| formula | space group | case | functional | remark | result | experimental value |
|---|---|---|---|---|---|---|
| tetragonal VNbBi₂O₈(100) slab | #119 | slab thickness = 3.7 Å | r2SCAN | - | ionization potential 7.58 eV | - |
| trigonal Al₃Ga₃AsP₂Sb₃ | #157 | - | PBE+D3(BJ) | - | me* 0.18 mₑ | - |
| rhombohedral TaTiC₂ | #166 | neutral nitrogen at an interstitial site, 28-atom supercell, elemental reference states | PBE | doubtful: it includes the strain energy of another functional's geometry | formation enthalpy 4.26 eV | - |
| WMoSi4 | - | (100) film, about 9 Å thick ({110} on the underlying tetragonal axes) | PBEsol | - | DOS near EF (about ±0.2 eV) 0.475 states/eV per atom | - |
| tetragonal Cu₂Pt(100) slab | #139 | slab thickness = 5.5 Å | PBEsol | - | DOS near EF (about ±0.2 eV) 0.718 states/eV per atom | - |
| SiGeO4 | C2221 | (110) surface, 10.0 Å film | PBEsol | doubtful: the cells may differ in a second way, such as a distortion that only some of them made, so their differences needn't come from the stated change | ionization potential 8.08 eV | - |
| monoclinic Ni₂Pd₂PtFe(100) slab | #5 | slab thickness = 6.5 Å | r2SCAN | - | vacuum work function 5.05 eV | - |
| trigonal CrMoC₂(101̄0) slab | #164 | slab thickness = 9.7 Å | PBEsol | doubtful | DOS near EF (about ±0.2 eV) 0.536 states/eV per atom | - |
| trigonal NiCo₂Si₆ | #164 | neutral silicon monovacancy (next to 3 Co, 1 Ni and 6 Si), 36-atom supercell, elemental reference states | PBE | - | formation enthalpy 2.08 eV | - |
| HfO₂ | - | (100)-oriented slab, ~8 Å thick, outermost O replaced by S | HSE06@PBE | - | electron affinity (EA) 4.57 eV | - |
| hexagonal HgO | P3121 | neutral Hg interstitial, 24-atom cell | HSE06@PBE | doubtful | theoretical width of the largest electronic gap close to EF 0.587 eV | undoped HgO (montroydite, Pnma): band gap = 1.9 eV |
| orthorhombic ordered Ga₀.₅Al₀.₅ | #39 | cadmium atom occupying a gallium lattice site, 1 in every 16 substituted | optB88-vdW | doubtful: it includes the strain energy of another functional's geometry | substitution energy E_sub 0.53 eV | - |
| rhombohedral Al₂NP(112̄0) slab | #160 | slab thickness = 5.2 Å | MACE-MPA-0 (machine-learned potential) | - | γ_surf 0.83 J/m² | - |
| orthorhombic Al₂LiNaSe₄(010) slab | #20 | slab thickness = 9.6 Å | PBEsol+D3 | - | ionization potential 4.41 eV | - |
| Ni3Sn4 | C2/m | (110) surface, 11.6 Å film | LDA | - | vacuum work function 4.63 eV | - |
| tetragonal TlCu₂Se₂(100) slab | #139 | slab thickness = 5.7 Å | PBE | doubtful: it includes the strain energy of another functional's geometry | γ_surf 0.36 J/m² | - |